Task: estimate the PET-MAD-S 1.6 (machine-learned potential) result for ScInAlGaN4 [Imma, #74].
Answer: ScInAl2N4–ScInGa2N4 mixing energy (Imma endmembers as reference) 4.937 meV/atom